{"formula": "C at the Σ9 (114)[1-10] symmetric tilt grain boundary in bcc Mo", "case": "interstitial site, solute coverage 4.75 atoms/nm²", "xc": "LAK + Landauer transport", "remark": "the same calculation in r2SCAN missed its lab check on pure metals' clean boundaries", "added area-specific resistance vs. the undoped boundary [fΩ m²]": 0.224, "areal resistance [fΩ m²]": 1.18, "mean probability of electron backscattering at the interface [%]": 58.3, "Landauer conductance per unit cross-sectional area [×10¹⁵ S/m²]": 0.4937}